We ran AM05 on NiAs-type MoN [P63/mmc] and found that its DOS within ~0.2 eV of EF is 0.452 states/eV per atom and its average electron speed at the Fermi level is 7.127 10⁵ m/s.
When Hf3Zr2C5 [C2/m] (+1.6% uniaxial strain along [001]) is calculated with r2SCAN, the DOS within ~0.2 eV of EF is 0.127 states/eV per atom, the energy relative to the unstrained structure is 4.274 meV atom⁻¹ and the uniaxial stress σ (positive in tension) is 6.912 GPa.
When VWO4 [I-4m2] is calculated with PBE, the DOS within ~0.2 eV of EF is 0.514 states/eV per atom, the degree of spin polarisation around EF is 77.40 % and the maximum local spin moment is 2.020 Bohr magnetons.
When Mo2Ti [P-3m1] is calculated with r2SCAN, the DOS within ~0.2 eV of EF is 0.999 states/eV per atom.
We ran LDA on SnWSSe3 [P3m1] and found that its DOS within ~0.2 eV of EF is 0.381 states/eV per atom.
We ran WC on AlTa [P-6m2] and found that its DOS within ~0.2 eV of EF is 0.484 states/eV per atom, its average electron speed at the Fermi level is 5.954 10⁵ m/s and its E − E(CuPt-type) is -118.5 meV atom⁻¹.
When PtNi3 [R-3m] is calculated with PBE, the DOS within ~0.2 eV of EF is 1.597 states/eV per atom, the average electron speed at the Fermi level is 2.682 10⁵ m/s, the degree of spin polarisation around EF is -76.65 % and the maximum local spin moment is 0.754 Bohr magnetons.
When RuHfSr2O6 [I4/m] is calculated with PBEsol, the DOS within ~0.2 eV of EF is 0.278 states/eV per atom, the degree of spin polarisation around EF is -94.80 % and the maximum local spin moment is 1.381 Bohr magnetons.
We ran SCAN on Mo3W3B2P2 [Amm2] and found that its DOS within ~0.2 eV of EF is 0.504 states/eV per atom.
When Mg2SeSO2 [R3m] is calculated with AM05, the DOS within ~0.2 eV of EF is 0.255 states/eV per atom.
When MnAu [Pm-3m] (with the lattice vectors of NiMn) is calculated with PBEsol, the DOS within ~0.2 eV of EF is 0.979 states/eV per atom, the average electron speed at the Fermi level is 3.742 10⁵ m/s, the degree of spin polarisation around EF is -56.41 %, the elastic tensor component C11 is 415.4 GPa, the elastic tensor component C12 is 465.7 GPa and the elastic tensor component C44 is 214.8 GPa.
We ran PBEsol on Ni2ZrCoSi4 [Pm] and found that its DOS within ~0.2 eV of EF is 0.452 states/eV per atom.